DFT results

SiF(CH3)2* dissociation to Si(CH3)2* + F* at the (111) surface of iridium
functional: RPBE//rev-vdW-DF2
activation barrier relative to the adsorbed reactant: 1.41 eV

gas-phase reaction CH3NH2 → CH3 + NH2
functional: ωB97M-V//PBE0-D3(BJ)
heat of reaction, ΔH, at 298 K: 355.5 kJ mol⁻¹

amorphous In-Ga-Zn oxide (In:Ga:Zn = 1:3:2), O atom (of a hydroxyl; neighbours Zn at 2.03 Å (which has 5 O), In at 2.11 Å (6 O), Zn at 2.23 Å (6 O); H at 0.967 Å; 0.97 Å from the defect) at interstitial H (charge +1; as a hydroxyl; nearest metals Zn at 2.4 Å, In at 2.4 Å, Zn at 2.5 Å, Zn at 2.7 Å and Zn at 2.7 Å)
functional: r2SCAN
remark: such values missed their lab check; a learned potential made the glass
C_Q(¹⁷O): -6.64 MHz
EFG tensor asymmetry: 0.73

PtCl(ad) + H(ad) → Pt(ad) + HCl(ad) on PtSi(011) (Si termination, b < a < c)
functional: optB88-vdW//rev-vdW-DF2
remark: the same calculation in rev-vdW-DF2 missed its lab check; only an estimate, as no saddle converged
barrier height from the separately adsorbed reactants: 1.70 eV